Simulation summary

B substituting for Si at the (101) twin boundary in C54 TiSi2, one solute atom per 0.80 nm², with a the shortest axis and c the longest
functional: DFT (r2SCAN)
remark: not checked against measurements
E_seg at the most stable segregation site, relative to a substitutional site in bulk TiSi2 (negative if bound): -0.76 eV